Simulation summary

Crystal & Symmetry & System & experimental value & Functional & Remark & Result \\
\hline
Pt1 S3 Se3 Sn2 & Cm & isolated sheet, 1 layer & - & LDA & doubtful & electron affinity 4.90 eV \\
Al2O3 & R-3 & neutral Al vacancy (site 3 of 3), 40-atom cell, Al-rich & - & PET-OMat-S (machine-learned potential) & - & formation energy 10.83 eV \\
Zn4GeSiO8 & I-4 & neutral O interstitial, 42-atom cell, from the pure elements & - & r2SCAN & - & formation energy 2.05 eV \\
Sc3Al2N5 & R-3m & neutral Sc vacancy (site 2 of 2), 40-atom cell & - & PBE & doubtful: the moment doesn't fit the electron count, so bands are partly filled on this k-mesh & calculated widest gap near the Fermi level 0.451 eV; calculated gap between filled and empty levels 0.000 eV \\
MoCoNi3Si7 & R3m & neutral Mo-on-Si antisite (site 7 of 7), 36-atom cell, from the pure elements & - & SevenNet-0 (machine-learned potential) & - & formation energy -0.45 eV \\
rutile (TiO$_2$) & - & (110) surface plane, 13.0 Å film & bulk TiO2 (rutile, P42/mnm): smallest direct gap = 3.2 eV & LDA & - & calculated smallest direct gap 2.034 eV \\
Al1 In1 Se4 Zn1 & I-4 & Vac$_{\mathrm{Al}}$ (q = 0), 35-atom cell, from the pure elements & - & r²SCAN+rVV10 & doubtful: it includes the strain energy of another functional's geometry & formation energy 5.52 eV \\
Cu3Zn & R-3m & (11-20) surface, 6.4 Å film & - & MACE-MPA-0 (machine-learned potential) & - & surface energy 1.28 J/m² \\